Calculated properties

ZnMe2 adsorbed on hydroxylated wurtzite ZnO(0001), with 5.6 bridging OH per nm², coverage 0.92 per nm², intact / r2SCAN+rVV10 (remark: the slab has an unscreened polarization field; at best metastable, as a reacted form is lower in r2SCAN+rVV10; a bond of the surface opens) / shortest bond length between adsorbate Zn and surface Zn 2.59 Å / minimum C-Zn distance between adsorbate C and surface Zn 2.28 Å / minimum Zn-O distance between adsorbate Zn and surface O 1.92 Å / largest change in Zn-C bond length on adsorption 0.142 Å / largest change in C-H bond length on adsorption 0.010 Å